r²SCAN with spin–orbit coupling predicts that PdCoV (#12) has an orbital moments (spins along [0.28 0 1], V) of -0.007 μB, an orbital moments (spins along [0.28 0 1], Co) of 0.058 μB, an orbital moments (spins along [1 0 −0.06], V) of 0.005 μB and an orbital moments (spins along [1 0 −0.06], Co) of 0.054 μB.
r²SCAN with spin–orbit coupling gives PdRh₆Mn (#123) an orbital moments (spins along c, Mn) of 0.027 μB, an orbital moments (spins along c, Pd) of 0.028 μB, an orbital moments (spins along a, Mn) of 0.032 μB and an orbital moments (spins along a, Pd) of 0.029 μB.
r²SCAN with spin–orbit coupling predicts that Zn₄Ni₁₅Cr (#123) has an orbital moments (spins along c, Cr) of 0.010 μB and an orbital moments (spins along a, Cr) of 0.002 μB.
r²SCAN with spin–orbit coupling predicts that Ru₆NiV₅ (#71) has an orbital moments (spins along a, Ni) of 0.052 μB.
r²SCAN with spin–orbit coupling predicts that FeNaK₂O₃ (#67) has an orbital moments (spins along c, Fe) of 0.016 μB and an orbital moments (spins along a, Fe) of 0.016 μB.
r²SCAN with spin–orbit coupling predicts that MnCa₂As₂ (#36) has an orbital moments (spins along c, Mn) of 0.017 μB and an orbital moments (spins along [−0.08 1 0], Mn) of 0.016 μB.
r²SCAN with spin–orbit coupling gives VCeNa₂O₄ (#10) an orbital moments (spins along [1 0 −0.97], V) of -0.042 μB.
r²SCAN with spin–orbit coupling predicts that CuFeY₂C (#123) has an orbital moments (spins along c, Fe) of 0.055 μB and an orbital moments (spins along a, Fe) of 0.028 μB.